First-principles data

formula  space group  system  theory  result
TlBiSe2  R-3m  gap: HSE06, wavelength: 589, thickness: 500  an independent-particle absorption spectrum (r2SCAN+rVV10, shifted to HSE06's gap)  calculated absorption onset relative to the band gap 0.49 eV; difference in optical absorption threshold between polarizations 0.09 eV; linear absorption coefficient at a wavelength of 589 nm 22.06 per μm; photovoltaic efficiency limit for an absorber thickness of 500 nm 11.4 %; refractive index n (λ = 589 nm) 5.29; double refraction for 589 nm light 0.291
BaHfN2  P4/nmm, #129  gap: HSE06, wavelength: 450, thickness: 500  an independent-particle absorption spectrum (r2SCAN, shifted to HSE06's gap)  calculated absorption onset relative to the band gap 0.04 eV; refractive index n (λ = 450 nm) 2.85; double refraction for 450 nm light 0.328
Lu2CdSe4  Fd-3m  gap: HSE06, wavelength: 589, thickness: 500  an independent-particle absorption spectrum (r2SCAN+rVV10, shifted to HSE06's gap)  calculated absorption onset relative to the band gap 0.15 eV; difference in optical absorption threshold between polarizations 0.00 eV; linear absorption coefficient at a wavelength of 589 nm 1.21 per μm; photovoltaic efficiency limit for an absorber thickness of 500 nm 21.2 %; refractive index n (λ = 589 nm) 2.69; double refraction for 589 nm light 0.000
CsK3Pd2H4  P4/mmm  gap: HSE06, wavelength: 589, thickness: 500  an independent-particle absorption spectrum (r2SCAN, shifted to HSE06's gap)  calculated absorption onset relative to the band gap 0.42 eV; difference in optical absorption threshold between polarizations 0.90 eV; linear absorption coefficient at a wavelength of 589 nm 18.41 per μm; photovoltaic efficiency limit for an absorber thickness of 500 nm 21.4 %; refractive index n (λ = 589 nm) 2.70; double refraction for 589 nm light 0.964
Co3As2O6  I-43m, #217  gap: HSE06, wavelength: 589, thickness: 500  an independent-particle absorption spectrum (r2SCAN+U, shifted to HSE06's gap)  calculated absorption onset relative to the band gap 0.04 eV; difference in optical absorption threshold between polarizations 0.08 eV; linear absorption coefficient at a wavelength of 589 nm 0.00 per μm; photovoltaic efficiency limit for an absorber thickness of 500 nm 0.2 %; refractive index n (λ = 589 nm) 1.93; double refraction for 589 nm light 0.003
Bi3SbI2Br2  Cm, #8  gap: HSE06, wavelength: 589, thickness: 500  an independent-particle absorption spectrum (r2SCAN+rVV10, shifted to HSE06's gap)  calculated absorption onset relative to the band gap 0.10 eV; difference in optical absorption threshold between polarizations 0.35 eV; linear absorption coefficient at a wavelength of 589 nm 9.71 per μm; photovoltaic efficiency limit for an absorber thickness of 500 nm 26.5 %